First-principles data

crystal & system & method & remark & ¹⁴N Fermi contact hyperfine constant [MHz] & ¹⁴N anisotropic hyperfine constant b (A∥ = a + 2b) [MHz] & ¹⁴N quadrupole coupling constant e²qQ/h [MHz] & asymmetry parameter η & spin density integrated over the atom's Voronoi cell [electrons] & site-projected net spin of s character (PAW sphere) [electrons] \\
\hline
wurtzite AlN & B-B pair (B_Al–B_Al), charge -1, spin 1/2, about C1 symmetry, nucleus: N with 1 B at 1.58 Å and 3 Al at 1.91 to 1.92 Å, 1.58 Å from the atom with the most spin & HSE06 & this charge is never the stable one & 13.3 & 2.03 & 1.40 & 0.11 & 0.046 & 0.004 \\